Computed values

When MgZnGe2As4 in I-4 is calculated with PBEsol, the calculated band gap is 0.3 eV.
We ran N12 on K2InH5 in P4/mmm and found that its calculated band gap is 1.4 eV.